At the PBE+D4 level, InAgO [Cmme] (at 15 GPa) shows a calculated band gap of 0.0 eV. According to SCAN, SnSi₂Ge₃ [P3m1, trigonal] (+0.8% strain applied along the [1-100] axis) has a DOS within ~0.2 eV of EF of 0.024 states/eV per atom.